r²SCAN predicts that an ordered alloy formed by replacing 1 out of every 16 Ru atoms with Cu in ruthenium metal (P63/mmc) (Ru15Cu (P-6m2), uncharged cell) (remark: good to about 1 Å³) has a volume change per Cu atom relative to the pure host of -1.2 Å^3.
rev-vdW-DF2 gives chd* → cyclo[CH2CHCHCHCHCH]* + H* on Rh(111) at a PF3 precoverage of 3.0 nm⁻² (1.01 nm² cell, chd: 1,3-cyclohexadiene) (remark: the saddle is mainly another motion than the bond's breaking) a dTS(C-H), breaking bond of 1.13 angstrom, a ν‡ (magnitude of the imaginary frequency, fixed slab) of 167 cm-1, a q_Bader(ads) at the TS of 0.08 e and a ZPE correction to the forward barrier of -0.03 eV.
r2SCAN+rVV10 gives Ta at the Mg position (TaMg) in ordered Mg0.75Cd0.25Te (P-43m) (ordered phase of the alloy) a nearest-neighbor Ta-Te distance (charge state 0) of 2.79 angstrom, a displacement of Ta from the lattice site in charge state 0 of 0.07 angstrom, a nearest-neighbor Ta-Te distance (charge state -1) of 2.81 angstrom and a displacement of Ta from the lattice site in charge state -1 of 0.33 angstrom.
r2SCAN ΔSCF on HSE06 geometries gives a Si atom (bonded to 2 O at 1.57 to 1.67 Å, 1 N at 1.80 Å and 1 Si at 2.37 Å; 1.5 Å from the defect's centre; 1.0 Å into the amorphous SiO2 from the interface at the N face (000-1) of GaN) at an O vacancy (charge 0; 1.3 Å into the amorphous SiO2 from the interface at the N face (000-1) of GaN) in a stack of GaN capped with SiO2 on its polar surfaces (remark: atoms' shifts narrowly missed their lab check; one small model of the interface; the frozen core made Si's shifts 12% too large in test molecules) a Si 2p chemical shift from the average binding energy in the bulk-like region of the amorphous SiO2 in the absence of the defect of -1.67 eV.
rev-vdW-DF2 predicts that gaseous Ti2(OiPr)6Cl2 in the saturated vapor over solid Ti2(OiPr)6Cl2 (P43212 molecular crystal, primitive cell of 4 formula units) (remark: this method missed its lab check on differences between like compounds; melting and decomposition are ignored; this method overstates metal-organics' vapor pressures, on average over tenfold; a very soft mode may overstate the entropy and pressure; this functional's sublimation energies depend on the pseudopotentials) has a mole fraction x at the 1 Torr vapor-pressure temperature of 1.6e-06.
RPBE predicts that an fcc Cu bicrystal with substitutional F at its Σ5 (310)[001] symmetric tilt boundary (GB coverage of one F atom per 0.20 nm², uniaxial strain along the GB normal at 0 K with no lateral strain, 40-site bicrystal supercell, shortest dimension 3.6 Å, 12 Å between GBs, zero strain at the solute-free bicrystal length, positive in tension) (remark: not fully relaxed; a rearranged structure's, as it has already given way in part) has a tensile stress at 12.75% strain of 5.1 GPa, a tensile stress at 13.5% strain of 5.6 GPa and a tensile stress at 15% strain of 3.9 GPa.
rev-vdW-DF2 gives H2O/Mo(321) with 1.2 preadsorbed C6H5C2H5 per nm² (1.67 nm² cell, PhEt: ethylbenzene) a net atoms-in-molecules (AIM) charge of the adsorbate of -0.08 e, an adsorption-induced work function shift Δφ of 0.01 eV and a maximum harmonic vibrational wavenumber of the adsorbate of 3477 cm-1.
r²SCAN gives a Zn atom (bonded to 4 O at 1.92 to 2.03 Å) in a-In-Zn-O (cation ratio In:Zn = 1:2) (pristine structure from quench run 4) (remark: such values missed their lab check; a learned potential made the glass) a ⁶⁷Zn NMR quadrupolar coupling parameter C_Q of 20.3 MHz and an electric field gradient asymmetry parameter of 0.85.
HSE06 predicts that the Si–H complex (Si_{Hf}–H_{i}) in o-hafnium dioxide (Pca21) (charge 0, spin 1/2, about C1 symmetry, nucleus: O with 1 H at 1.00 Å and 3 Hf at 2.16 to 2.26 Å, 2.8 Å from the atom with the most spin) (remark: this charge is never the stable one; the electron may be partly the host's own) has a p-orbital spin population in the atom's PAW sphere of 0.074 electrons.
PBEsol gives Mo migration by the interstitial mechanism in θ-Al2O3 (C2/m) (path: the lowest for long-range travel along one line, charge +2) (remark: a rival form or path lies close; the supercell may bias an open shell's anisotropy; not checked against measurements) a dE_m/dε for in-plane biaxial strain, (001) plane (ε > 0 in tension) of -456 meV/% and a strain derivative of the migration barrier for uniaxial stress along [100] (tensile strain positive) of -168 meV/%.
DD-PBE0 on HSE06 geometries predicts that the Mn–vacancy complex (MnGa–VN) in hexagonal gallium(III) nitride (charge 0, spin 5/2, about Cs symmetry, nucleus: Ga with 4 N at 1.94 to 1.97 Å, 5.13 Å from the atom with the most spin) has a ⁶⁹Ga nuclear quadrupole coupling eQV_zz/h of 6.79 MHz and a net spin within the atom's Voronoi cell of 0.005 electrons.
ωB97M-V//ωB97X-D3(BJ) predicts that gaseous Ti(NHtBu)(OMe)3 (name: (tert-butylamido)trimethoxotitanium) has a Ti 3d character of the excess-electron orbital in the relaxed anion of 84 %, an O 2p character of the excess-electron orbital in the relaxed anion of 4 %, an excess-electron orbital weight outside the occupied free-atom shells (relaxed anion) of 7 % and a root-mean-square orbital radius r_rms of the excess electron (relaxed anion) of 1.2 angstrom.
LAK with a full core hole on r2SCAN geometries predicts that an O atom (neighbours Zn at 1.97 Å (which has 4 O), Zn at 2.02 Å (4 O), In at 2.15 Å (5 O), In at 2.32 Å (5 O)) in a-In-Zn-O (cation ratio In:Zn = 1:1) (non-defective cell, melt-quench realization 5, spectrum broadened by 1 eV, photon energies calibrated using the experimental ZnO peak) (remark: such values missed their lab check; a learned potential made the glass) has an onset energy of the oxygen K-edge NEXAFS spectrum at the 0.25 Mb level of 531.67 eV, an O K-edge XAS centroid (528–548 eV) of 538.02 eV, an energy of the 1st of 3 peaks in the oxygen K-edge X-ray absorption spectrum of 533.2 eV, an energy of the 2nd of 3 maxima in the oxygen K-edge X-ray absorption spectrum of 537.5 eV and an O K-edge XAS peak energy E_peak (3rd of 3) of 542.0 eV.
harmonic transition-state theory on RPBE//rev-vdW-DF2 gives the SiH2Cl2* → SiHCl2* + H* step on a NiSi(111) slab with Ni/Si termination and 1.3 iPr-amd per nm² already adsorbed (1.54 nm² cell, iPr-amd: N,N'-diisopropylacetamidinate) (remark: the saddle is mainly another motion than the bond's breaking; the reactant is unbound in this method, so this means little) a log10(kf/s⁻¹) at 200 °C of 6.2, a log10(kf/s⁻¹) at 300 °C of 7.1 and a log10(kf/s⁻¹) at 400 °C of 7.8.
LAK with a full core hole on r2SCAN geometries predicts that an O atom (neighbours Ga at 1.86 Å (which has 5 O), Ga at 1.89 Å (3 O), In at 2.11 Å (5 O); 2.44 Å from the defect) at an O vacancy (charge 0; the missing O was bonded to 3 Ga; nearest metals Ga at 1.4 Å, Ga at 1.6 Å, Ga at 2.8 Å, Ga at 3.2 Å and Ga at 3.4 Å) in a-In-Ga-O (cation ratio In:Ga = 1:5) (remark: such values missed their lab check; a learned potential made the glass) has a defect-induced shift of the same atom's O K-edge onset of 0.21 eV and an E_centroid(with defect) − E_centroid(without defect) for the same atom's O K-edge absorption of -0.22 eV.
r²SCAN predicts that a Zn atom (bonded to 5 O at 1.94 to 2.38 Å) in a-Ga-Zn-O (cation ratio Ga:Zn = 1:1) (pristine structure from quench run 8) (remark: such values missed their lab check; a learned potential made the glass) has a ⁶⁷Zn NMR quadrupolar coupling parameter C_Q of 12.2 MHz and an electric field gradient asymmetry parameter of 0.87.
HSE06 predicts that Fe on Al's site in rhombohedral LaAlO3 (R-3c) (net spin 5 μB at charge 0 and 4 μB at charge -1) has a total mass-weighted distortion ΔQ (0/-1) of 2.06 amu^½ Å and a maximum atomic displacement between charge states 0 and -1 of 0.08 angstrom.
r2SCAN molecular dynamics predicts that one impact of a neutral 15 eV Ar atom on WSe2 monolayer (normal incidence, impact line 0.51 Å from a top Se atom and 1.48 Å from a W atom 1.7 Å below the top, slab at 0 K) (remark: not checked against measurements; one trajectory, not a mean) has a number of broken bonds remaining in the slab of 0.00.
r²SCAN predicts that vacancy-mediated migration of Rh in pentatitanium trisilicide (P63/mcm) (occupying the Ti lattice site, associated with a missing Ti atom) (remark: this method missed its lab check) has an activation energy of diffusion at a fixed vacancy concentration of 2.58 eV.
ωB97X-D3(BJ) gives the gas-phase protolysis MoH2Cp2 + HN(CH3)2 → MoH(N(CH3)2)Cp2 + H2 an entropy of reaction at 298 K and 1 bar of -50.3 J/(mol K) and a ZPE correction to ΔH_rxn of -21.9 kJ mol⁻¹.
harmonic transition-state theory on RPBE//rev-vdW-DF2 predicts that the reaction Ir(MeCp)(chd)* → Ir(MeCp)* + chd* on Ir(111) precovered with 3.7 NH per nm² (1.61 nm² cell, chd: 1,3-cyclohexadiene) (remark: the layer has a lower arrangement that the search missed; the search may have missed a lower arrangement of the layer; the path may rise further; only an estimate, as no saddle converged; may be too fast, as any rise to the separated fragments isn't counted; the reactant is unbound in this method, so this means little) has a log10(kf/s⁻¹) at 200 °C of -1.2, a log10(kf/s⁻¹) at 300 °C of 1.3 and a log10(kf/s⁻¹) at 400 °C of 3.1.
optB86b-vdW gives a parallel bilayer of WSi2N4 in AbBcBbA AbBcBbA stacking (strain: -2% biaxial, stacking order: bottom → top, anions: uppercase) (remark: not checked against measurements) an energy referenced to the AbBcBbA BcCaCcB stacking configuration of 51.83 meV per unit cell and a van der Waals gap (distance between facing atomic planes) of 3.424 angstrom.
r²SCAN predicts that Na at the Zr position (NaZr) in ordered Hf0.5Zr0.5O2 (P21) (ordered phase of the alloy) has an unpaired-electron count n_unp at a net charge of +1 of 0.0.
PBEsol at r2SCAN's lattice gives the Al–B complex (AlSi–BC) in 4H-silicon carbide (4H polytype, charge +4, C3v symmetry, local vibrational mode: the 2nd highest of 2, mostly of atoms other than the defect's B, in a phonon gap) (remark: its lab check passed, but had no case like this) a harm. freq. of 664 cm-1.